formula; symmetry; case; theory; Zn-S bond length (most elongated bond of this type) under a tensile strain of 27.5% [Å]; Zn-S bond length (most elongated bond of this type) under a tensile strain of 30% [Å]; Zn-S bond length (most elongated bond of this type) under a tensile strain of 32.5% [Å]
ZnS; P63mc; wurtzite structure, in tension along [2-1-10], other stresses relaxed; r2SCAN; 2.612; 2.646; 2.680